Calculated properties

tetragonal Tl₂TaSI₅ (I4mm); DFT (r2SCAN); formation energy: -0.80 eV per atom
tetragonal HfRu₄Zn₂Ge (P4/mmm); PET-OMat-S (machine-learned potential); formation energy: -0.27 eV per atom
tetragonal Sc₃Li₂Zn (P4/mmm); DFT (r2SCAN); formation energy: 0.00 eV per atom
orthorhombic AgInAu₂ (Pmm2); hybrid DFT (HSE06); formation energy: -0.11 eV per atom
hexagonal AgNi₂Cu₃ (P6/mmm); PET-OMat-S (machine-learned potential); formation energy: 0.19 eV per atom
tetragonal TaNbPd (P4/nmm); r²SCAN+SOC; formation energy: -0.27 eV per atom
AsSeF (P21/m); r²SCAN+D3(BJ); formation energy: -1.01 eV per atom
rhombohedral Cs₂AuI (R3̄m); DFT (r2SCAN); formation energy: -1.10 eV per atom
Ta2Fe3Mn (R-3m); AM05 (remark: doubtful: it includes the strain energy of another functional's geometry); formation energy: -0.22 eV per atom
orthorhombic Ta₂TiCN₂ (Ama2); DFT-LDA (remark: doubtful: it includes the strain energy of another functional's geometry); formation energy: -1.33 eV per atom
LiPdGa2 (Fm-3m); DFT (r2SCAN); formation energy: -0.52 eV per atom
orthorhombic BeCd₄STe₄ (Imm2); hybrid DFT (HSE06); formation energy: -0.55 eV per atom
CdSiAsP (I212121); MACE-MPA-0 (machine-learned potential); formation energy: -0.17 eV per atom
monoclinic Ag₂HgSiS₃Te (Cm); DFT (PBEsol); formation energy: -0.27 eV per atom
cubic MoTi₂Al (Fm3̄m); PET-OMat-S (machine-learned potential); formation energy: -0.32 eV per atom
rhombohedral silver thioaluminate (R3̄m); r²SCAN+D3(BJ)-ATM; formation energy: -0.91 eV per atom
tetragonal LaRh₂P₂ (I4/mmm); hybrid DFT (HSE06); formation energy: -1.27 eV per atom
orthorhombic Be₂SnZn₂Se₅ (Imm2); DFT (r2SCAN); formation energy: -0.69 eV per atom
monoclinic Ba₂Cu₂STeSe (Cm); PET-OMAD-S (machine-learned potential); formation energy: -1.15 eV per atom
AgIn2PS2 (I-4m2); hybrid DFT (HSE06) (remark: doubtful: it includes the strain energy of another functional's geometry); formation energy: -0.46 eV per atom
tetragonal Ca₂Li₂SeTeF₂ (P4mm); hybrid DFT (HSE06); formation energy: -2.47 eV per atom
cubic Li₆OSI₂ (Fm3̄m); DFT (PBEsol); formation energy: -1.49 eV per atom
CaSrBiAsO6 (R3); hybrid DFT (HSE06); formation energy: -1.94 eV per atom
tetragonal La₂NiP₂ (I4/mmm); DFT (PBEsol); formation energy: -1.11 eV per atom
Hf2ZrRh6Ga3 (Immm); PET-MAD-S 1.6 (machine-learned potential); formation energy: -0.94 eV per atom
Mg2Cd2Zn2SeS5 (P1); hybrid DFT (HSE06); formation energy: -1.09 eV per atom
monoclinic Co₂NiGe₃ (C2/m); DFT-LDA (remark: doubtful: it includes the strain energy of another functional's geometry); formation energy: -0.04 eV per atom
orthorhombic Ca₄NSbTe (Cmcm); r²SCAN+rVV10; formation energy: -1.48 eV per atom
VFeCoAl (F-43m); SevenNet-l3i5 (machine-learned potential); formation energy: -0.45 eV per atom
NiGe3Se2Te2 (Cm); DFT-LDA (remark: doubtful: it includes the strain energy of another functional's geometry); formation energy: -0.11 eV per atom
orthorhombic YInTe₂ (Amm2); DFT (r2SCAN); formation energy: -1.11 eV per atom
Li6TePo2 (Immm); DFT (r2SCAN); formation energy: -1.07 eV per atom